Simulation summary

1. wolfram (Pm-3n), vacancy-mediated migration of silver, on W's site, paired with a vacancy of W: optB86b-vdW on r2SCAN geometries (remark: the same calculation in r2SCAN missed its lab check on differences between solutes) diffusion activation energy at the equilibrium vacancy concentration 6.22 eV, extrinsic diffusion activation energy (fixed vacancy concentration) 2.61 eV
2. ZB gallium monoarsenide, gallium-tellurium pair (Ga_As–Te_As), charge 0, spin 1/2, about Cs symmetry, nucleus: As with 4 Ga at 2.43 to 2.49 Å, 3.96 Å from the atom with the most spin, mean of 2 alike: HSE06 hybrid DFT arsenic-75 quadrupolar coupling constant CQ -22.5 MHz, asymmetry parameter of the electric-field-gradient (EFG) tensor 0.70, net spin within the atom's Voronoi cell 0.025 electrons, s-projected spin magnetization within the atom's PAW sphere 0.002 electrons, p-projected spin magnetization within the atom's PAW sphere 0.015 electrons
3. one F atom on free-standing graphene with a divacancy whose 4 rim atoms are replaced by N: r2SCAN+rVV10 (remark: r2SCAN+rVV10 missed the one such barrier measured; the atom probably desorbs more easily than it passes) barrier height for translocation through the sheet starting from where it lands 2.06 eV
4. perovskite SrHfO3 with 2 Er substituting for Hf and 1 O vacancy per 8 formula units, lowest arrangement found, stress-free, space group Pm: DD-PBE0 on r2SCAN+rVV10 geometries (remark: not checked against measurements; 4f levels left out) theoretical energy gap 4.8 eV
5. Al at the coincidence interface of Cu(111) with W(110), one solute atom per 1.11 nm², matched at 10:8 surface cells, rotated by 5.3°, W strained by -0.3% and -2.3%: r2SCAN meta-GGA (remark: this method missed its lab check; an idealized interface, with no sites tried inside the W; the conductor would break within itself first) Rice-Wang change in cleavage work per impurity atom (negative when embrittling), impurity left on the Cu side of the cleaved interface 0.03 eV, areal change in interface separation energy caused by the solute, solute left on the Cu surface 0.00 J m⁻²
6. As on Si's site near the interface of SiO2 on Si(001) (model 3), 1.6 Å into the amorphous SiO2 from interface 2, at a site bonded to 4 O, Fermi level at the VBM of Si, against grey As and Si: r2SCAN meta-GGA (remark: one site in one model; not checked against measurements) E^f (q = 0) 5.74 eV, E^f (q = -1) 6.40 eV
7. gold (Fm-3m), S substituting for Au at an intrinsic stacking fault (ISF) on (111): RPBE on rescaled r2SCAN geometries (VASP) (remark: not checked against measurements; a lower structure may be missing) segregation energy at the site closest to the fault plane (negative = bound) -0.112 eV
8. amorphous indium gallium zinc oxide with an atomic ratio of In:Ga:Zn = 1:3:6, Zn atom (bonded to 4 O and 1 H; to 4 O without the defect; 1.72 Å from the defect) at interstitial H (charge -1; as H on metal; nearest metals Zn at 1.7 Å, Zn at 1.7 Å, Zn at 3.1 Å, Zn at 3.1 Å and Zn at 3.3 Å): LAK on r2SCAN geometries (remark: such values missed their lab check; a learned potential made the glass; usually not the lowest form at this charge) ⁶⁷Zn quadrupole coupling constant (C_Q) 12.7 MHz
9. single nitrogen vacancy near the interface of fully strained Al0.5Ga0.5N on (0001)-oriented GaN, 1.6 Å into the GaN from interface 1, the Ga face, (0001), of GaN against Al0.5Ga0.5N, at a site bonded to 4 Ga: HSE06 hybrid DFT (remark: one site in one model) net spin polarization N↑ − N↓ in charge state -1 0.00 μ_B, shortest Ga-Ga distance across the vacancy in charge state -1 2.67 Å
10. Ga2O3 glass, reaction Ga-O + HF → Ga-F + H-O of one molecule with one Ga-O bond, at one 1.78 Å bond picked for a low product, with the attacked Ga bonded to 4 O, and the leaving O to 2 Ga at an angle of 140° to the bond: r2SCAN on r2SCAN+rVV10 geometries (remark: the same calculation in r2SCAN+rVV10 missed its lab check on reaction energies; a learned potential made the glass; other bonds change too; the search is unsure in glasses with a metal; the molecule falls apart with no barrier; the attacked bond doesn't fully break) overall reaction energy from the free gas molecule and guest-free glass to the product (negative if downhill) -1.67 eV
11. monoclinic zirconium oxide, hafnium-nitrogen pair (Hf_Zr–N_O), charge +4, at a 3-fold site of O, C1 symmetry, local vibrational mode: the 2nd highest of 2, an asymmetric O-N-O stretch: r2SCAN meta-GGA fraction of the mode's kinetic energy localized on the defect's N atom 0.60, fractional contribution to the kinetic energy of the mode from one oxygen atom located 1.37 Å from the defect nitrogen 0.21, fractional contribution to the kinetic energy of the mode from one oxygen atom located 1.35 Å from the defect nitrogen 0.13
12. the aqueous cleavage of the Sn-O bond of Sn(OH)3-OSn(OH)2CH3 (a cluster model of a tin-oxo resist) by H3PO4, 3 further explicit waters, etchant at 1 mol/L, a path on which the metal first binds the new group: ωB97M-V/SMD//B3LYP-D4 (remark: this method missed its lab check; rough, as its top isn't a saddle; the metal has fewer neighbors than in many solids, so may react far more easily than its film; the metal may hold too few waters; ωB97M-V's barriers on metals are below measured ones; forms with a further bridge, which can be much lower, were left out) gas-phase electronic contribution to the activation free energy at 25 °C 3.3 kJ/mol, ZPE part of the Gibbs barrier (25 °C) 1.2 kJ/mol, thermal enthalpy term in the activation free energy at 25 °C -3.1 kJ/mol, entropic contribution (−TΔS‡) to the Gibbs free energy of activation at 25 °C 4.4 kJ/mol